DFT results

- a-SiO₂ (4.1 OH/nm²), reaction O-[C6H15Si]* + HfCl4 → O-HfCl3* + [C6H15Si]Cl at a full inhibitor layer of (tert-butyl)(dimethylamino)dimethylsilane (bound by SiMe2(tBu)(NMe2) + H* → SiC6H15* + C2H7N; 2.1 per nm²), 1.45 nm² cell, gas at 10 Pa: transition-state theory on r2SCAN+rVV10 (remark: not checked against measurements; one patch of a glass that a learned potential made; the slab has a lower form; with estimated vibrations) log10 of the prefactor of the reaction from the adsorbed state in s⁻¹ (250 °C) 13.1, log10 of the rate constant of the reaction from the adsorbed state in s⁻¹ (250 °C) -10.4
- W(110), with half a layer of O in threefold hollows (2×1), bis(ethylcyclopentadienyl)ruthenium adsorbed on a full inhibitor layer of butanethiol (bound by BuSH → C4H9S* + ½ H2; 5.3 per nm²), 1.70 nm² cell: optB88-vdW//r2SCAN+rVV10 (remark: not checked against measurements) molecular adsorption energy (negative if bound) -0.82 eV
- Si(100)-(2×1), with one OH and one H on each dimer, and every OH on the same side of the row, reaction Si-H* + MoCl5 → Si-Cl* + MoHCl4, 1.18 nm² cell: rev-vdW-DF2//r2SCAN+rVV10 (remark: r2SCAN+rVV10 missed its lab check on barriers; a lower path may exist) transition-state energy (relative to the separated reactants) -0.26 eV
- amorphous HfO2 with 6.7 OH per nm², GaCl3 adsorbed on a full inhibitor layer of (dimethylamino)trimethylsilane (bound by SiMe3(NMe2) + H* → SiC3H9* + C2H7N; 2.5 per nm²), less one molecule per cell,, 1.19 nm² cell: transition-state theory on rev-vdW-DF2//r2SCAN+rVV10 (remark: not checked against measurements; one patch of a glass that a learned potential made; with estimated vibrations) Arrhenius activation energy of molecular desorption (250 °C) 1.62 eV, log10 of the rate constant of molecular desorption in s⁻¹ (150 °C) -1.1, log10 of the rate constant of molecular desorption in s⁻¹ (250 °C) 2.6, log10 of the rate constant of molecular desorption in s⁻¹ (350 °C) 5.1
- 0.50 ML O/Mo(110) in the (2×1) phase (3-fold hollow sites), bis(ethylcyclopentadienyl)ruthenium adsorbed on a full inhibitor layer of (dimethylamino)trimethylsilane (bound by SiMe3(NMe2) → SiC3H9* + C2H6N*; 1.1 per nm²), less one molecule per cell,, 1.82 nm² cell: transition-state theory on rev-vdW-DF2//r2SCAN+rVV10 (remark: not checked against measurements; with estimated vibrations) Arrhenius activation energy of molecular desorption (250 °C) 0.87 eV, log10 of the rate constant of molecular desorption in s⁻¹ (150 °C) 7.9, log10 of the rate constant of molecular desorption in s⁻¹ (250 °C) 9.9, log10 of the rate constant of molecular desorption in s⁻¹ (350 °C) 11.2
- a-Al₂O₃ (7.2 OH/nm²), bis(2,4-dimethylpentadienyl)ruthenium adsorbed, 2.22 nm² cell: ωB97M-V//r2SCAN+rVV10 (remark: not checked against measurements; one patch of a glass that a learned potential made; the slab has a lower form) molecular adsorption energy (negative if bound) -1.24 eV
- amorphous MoO₃ with an OH density of 4.1 nm⁻², as a model of native Mo oxide, reaction O-[C3H9Si]* + Ru(EtCp)2 → O-Ru(EtCp)* + [C3H9Si]EtCp (Ru(EtCp)2 = bis(ethylcyclopentadienyl)ruthenium) at a full inhibitor layer of (dimethylamino)trimethylsilane (bound by SiMe3(NMe2) + H* → SiC3H9* + C2H7N; 2.7 per nm²), less one molecule per cell,, 1.46 nm² cell, gas at 10 Pa: transition-state theory on r2SCAN+rVV10 (remark: not checked against measurements; a lower path may exist; a structure isn't fully relaxed; from a constrained structure, not a true saddle; its electronic state is in doubt; one patch of a glass that a learned potential made; the final products' energy is unknown; with estimated vibrations) log10 of the net rate per site in s⁻¹, ignoring competing reactions (150 °C) -56.6, log10 of the net rate per site in s⁻¹, ignoring competing reactions (250 °C) -46.0, log10 of the net rate per site in s⁻¹, ignoring competing reactions (350 °C) -38.8
- Si₀.₅Ge₀.₅(100)-(2×1) slab with one H adsorbed on each atom of the surface dimers, reaction Si-H* + MoCl5 → Si-Cl* + MoHCl4, 1.22 nm² cell: r2SCAN+rVV10 (remark: one random arrangement of the alloy; the saddle may be that of another motion) Si-Cl distance at the transition state (a bond that the reaction forms) 2.33 Å, Mo-H distance at the transition state (a bond that the reaction forms) 1.94 Å, Si-H distance at the transition state (a bond that the reaction breaks) 1.58 Å, lower bound on the transition state's imaginary frequency 28 cm-1
- clean TiN(100) surface, reaction [C5H4N]* + Mo(CO)6 → [C5H4N]Mo(CO)5* + CO at a full inhibitor layer of pyridine (bound by pyridine → C5H4N* + ½ H2; 4.5 per nm²), 1.78 nm² cell, gas at 10 Pa: transition-state theory on r2SCAN+rVV10 (remark: not checked against measurements; from a constrained structure, not a true saddle; its electronic state is in doubt; with estimated vibrations) log10 of the prefactor of the reaction from the adsorbed state in s⁻¹ (250 °C) 10.6, log10 of the rate constant of the reaction from the adsorbed state in s⁻¹ (250 °C) -40.6
- bare (001) surface of tetragonal β-Mo₂N-type W₂N, reaction MoO2Cl2 → MoO2Cl* + Cl* at a full inhibitor layer of (dimethylamino)trimethylsilane (bound by SiMe3(NMe2) → SiC5H14N* + ½ H2; 2.0 per nm²), 1.46 nm² cell: optB88-vdW//r2SCAN+rVV10 (remark: not checked against measurements; from a constrained structure, not a true saddle; its electronic state is in doubt; the slab has a lower form) transition-state energy (relative to the separated reactants) -4.43 eV, activation barrier (from the adsorbed state) 1.05 eV, shift of the transition-state energy by the inhibitor (inhibited less uninhibited surface, each at its best site) 1.16 eV
- clean Cu(111) surface, reaction Ru(tmm)(CO)3 → Ru(CO)3* + tmm* (Ru(tmm)(CO)3 = tricarbonyl(trimethylenemethane)ruthenium) at a full inhibitor layer of butanoic acid (bound by nPrCOOH → C4H7O2* + ½ H2; 6.1 per nm²), 1.48 nm² cell, gas at 10 Pa: transition-state theory on r2SCAN+rVV10 (remark: not checked against measurements; a surface atom is drawn up, over an unknown barrier; from a constrained structure, not a true saddle; its electronic state is in doubt; the final products' energy is unknown; the inhibitors move aside, over an unknown barrier; with estimated vibrations) log10 of the net rate per site in s⁻¹, ignoring competing reactions (150 °C) -42.0, log10 of the net rate per site in s⁻¹, ignoring competing reactions (250 °C) -34.1, log10 of the net rate per site in s⁻¹, ignoring competing reactions (350 °C) -28.7
- clean Ru(0001) surface, reaction C7H18NSi* + H2 → SiMe3(NEt2) + H* at a full inhibitor layer of (diethylamino)trimethylsilane (bound by SiMe3(NEt2) → SiC7H18N* + ½ H2; 1.9 per nm²), 1.57 nm² cell, gas at 10 Pa: transition-state theory on r2SCAN+rVV10 (remark: this method missed its lab check on layers' densities and losses; other bonds change too) Arrhenius activation energy of desorption of the gaseous product (250 °C) 0.89 eV, log10 of the prefactor of desorption of the gaseous product in s⁻¹ (250 °C) 19.3, log10 of the rate constant of desorption of the gaseous product in s⁻¹ (250 °C) 10.7
- amorphous Si₃N₄ with 4.3 NH₂ and 4.3 NH per 100 Å² of surface, reaction N-H* + HfCl4 → N-HfCl3* + HCl at a full inhibitor layer of pinacolborane (bound by HBpin + H* → BC6H12O2* + H2; 1.7 per nm²), less one molecule per cell,, 1.16 nm² cell, gas at 10 Pa: transition-state theory on ωB97M-V//r2SCAN+rVV10 (remark: not checked against measurements; its edge-sharing tetrahedra may be unusually reactive; one patch of a glass that a learned potential made; the slab has a lower form; with estimated vibrations) log10 of the net rate per site in s⁻¹, ignoring competing reactions (150 °C) 2.1, log10 of the net rate per site in s⁻¹, ignoring competing reactions (250 °C) 3.9, log10 of the net rate per site in s⁻¹, ignoring competing reactions (350 °C) 4.1
- bare C54 TiSi₂(001) surface, reaction Hf(NMe2)4 → C8H23HfN4* + H* (by C-H scission; Hf(NMe2)4 = tetrakis(dimethylamido)hafnium) at a full inhibitor layer of butylphosphonic acid (bound by BuPO3H2 → PC4H10O3* + H*; 3.8 per nm²), 1.57 nm² cell, gas at 10 Pa: transition-state theory on r2SCAN+rVV10 (remark: not checked against measurements; an unconfirmed saddle; assumes that the H is carried off; the slab has a lower form; with estimated vibrations) log10 of the net rate per site in s⁻¹, ignoring competing reactions (150 °C) -13.6, log10 of the net rate per site in s⁻¹, ignoring competing reactions (250 °C) -12.4, log10 of the net rate per site in s⁻¹, ignoring competing reactions (350 °C) -11.5
- hydroxylated hexagonal La2O3(0001), with 10.0 OH per nm², reaction [C6H6N]* + HfCl4 → Cl* + [C6H6N]HfCl3 at a full inhibitor layer of aniline (bound by aniline + OH* → C6H6N* + H2O; 3.3 per nm²), less one molecule per cell,, 1.20 nm² cell, gas at 10 Pa: transition-state theory on ωB97M-V//r2SCAN+rVV10 (remark: not checked against measurements; from a constrained structure, not a true saddle; in the adsorbed product the ligand only bridges to the surface; the constraint may raise the top; the products lie above the transition state; the slab has a lower form; the surface has many forms, and lower ones may exist; with estimated vibrations) log10 of the net rate per site in s⁻¹, ignoring competing reactions (150 °C) 3.5, log10 of the net rate per site in s⁻¹, ignoring competing reactions (250 °C) 4.1, log10 of the net rate per site in s⁻¹, ignoring competing reactions (350 °C) 4.1
- GaN(0001) fully covered by OH and H₂O in a 3:1 ratio, one per top Ga site, reaction O-H* + MoO2Cl2 → O-MoOCl2(OH)*, 1.05 nm² cell, gas at 10 Pa: transition-state theory on optB88-vdW//r2SCAN+rVV10 (remark: r2SCAN+rVV10 missed its lab check on sticking probabilities; includes a rearrangement of the surface; other bonds change too; the polar slab has an unscreened field; the slab has a lower form; with estimated vibrations) log10 of the rate constant of the reaction from the adsorbed state in s⁻¹ (250 °C) 6.8
- bare cubic-phase TaN(100) with a distortion, reaction [C2H3O2]* + MoO2Cl2 → Cl* + [C2H3O2]MoO2Cl* at a full inhibitor layer of acetic acid (bound by AcOH → C2H3O2* + ½ H2; 5.2 per nm²), 1.54 nm² cell: rev-vdW-DF2//r2SCAN+rVV10 (remark: not checked against measurements; an unconfirmed saddle; the ideal slab's distortion is peculiar to this cell) transition-state energy (relative to the separated reactants) 0.46 eV
- bare NiSi(010), in the setting Pnma, whose b is the shortest axis versus amorphous SiO2 with 4.1 OH per nm², initial uptake of tetrakis(ethylmethylamido)hafnium with no inhibitor, precursor at 10 Pa: transition-state theory on r2SCAN+rVV10 (no better than guessing on published processes) (remark: this method missed its lab check on sticking probabilities; first steps on ideal surfaces, not a film's selectivity; one patch of a glass that a learned potential made; the slab has a lower form; this approach missed its lab check on selectivity; uptake on NiSi(010) may be too high; uptake on SiO2 may be too high) log10 of the uptake rate on NiSi(010) over that on SiO2 (150 °C) 0.0, log10 of the uptake rate on NiSi(010) over that on SiO2 (250 °C) 0.0, log10 of the uptake rate on NiSi(010) over that on SiO2 (350 °C) 0.0
- wurtzite CoO(0001) with 5.7 bridging OH per nm² (a model of cobalt's native oxide), carrying the product of Ru(EtCp)2 → C14H17Ru* + H* (by C-H scission, and then H2O leaves to the gas, taking the surface's OH with it), reaction Ru(EtCp)(C7H8)* + H2 → RuH(C7H8)* + EtCpH, 1.40 nm² cell, gas at 10 Pa: transition-state theory on HSE06-D3(BJ)//r2SCAN+rVV10 (remark: not checked against measurements; other bonds change too; the precursor's own reaction is doubtful) Arrhenius activation energy of desorption of the gaseous product (250 °C) 1.11 eV, log10 of the rate constant of desorption of the gaseous product in s⁻¹ (250 °C) 6.9
- hydroxylated rutile SnO₂(110) carrying 4.7 terminal OH per nm² and 4.7 bridging OH per nm², reaction O-H* + MoF6 → O-MoF5* + HF, 1.29 nm² cell: ωB97M-V//r2SCAN+rVV10 (remark: not checked against measurements; other bonds change too; sensitive to the slab's thickness) reaction energy (from the separated reactants to the adsorbed products) -1.09 eV, reaction energy (from the separated reactants to the separated products) -0.38 eV, desorption energy of the gaseous product 0.72 eV
- disordered RuO2 layer on Ru(0001), with 3.8 OH per nm² (a model of ruthenium's native oxide), reaction O-H* + HfCp(OMe)3 → O-Hf(C5H5)(OMe)2* + MeOH (HfCp(OMe)3 = (cyclopentadienyl)trimethoxohafnium), 1.57 nm² cell: r2SCAN+rVV10 (remark: one patch of a glass that a learned potential made; the path is probably at a poor site) length of the new Hf-O bond in the product 2.05 Å
- Cu2O(100) with 5.6 bridging OH per nm² (a model of copper's native oxide), carrying the product of O-H* + Mo(NtBu)2(NMe2)2 → O-Mo(NtBu)2(NMe2)* + HNMe2, reaction Mo(NtBu)2(NMe2)* + H2 → MoH(NtBu)(NHtBu)(NMe2)*, 1.43 nm² cell: rev-vdW-DF2//r2SCAN+rVV10 (remark: not checked against measurements) reaction energy (from the separated reactants to the adsorbed products) 0.31 eV
- W-terminated WC(0001), bare, HfCl4 adsorbed on a full inhibitor layer of aniline (bound by aniline → C6H6N* + ½ H2; 3.4 per nm²), 0.88 nm² cell, gas at 10 Pa: transition-state theory on r2SCAN+rVV10 (remark: not checked against measurements; the layer has a lower form; with estimated vibrations) log10 of the equilibrium fractional coverage by the intact molecule, ignoring reactions (250 °C) -5.3
- hydroxylated wurtzite ZnO(0001) (5.6 bridging OH/nm²), reaction Ru(tmm)(CO)3 → RuC7H6O3* (in which the surface's O-H bond parts; Ru(tmm)(CO)3 = tricarbonyl(trimethylenemethane)ruthenium) at a full inhibitor layer of (dimethylamino)trimethylsilane (bound by SiMe3(NMe2) + H* → SiC3H9* + C2H7N; 2.8 per nm²), 1.44 nm² cell: optB88-vdW//r2SCAN+rVV10 (remark: not checked against measurements; the polar slab has an unscreened field) transition-state energy (relative to the separated reactants) 1.36 eV, activation barrier (from the adsorbed state) 1.86 eV, reaction energy (from the separated reactants to the adsorbed products) 1.10 eV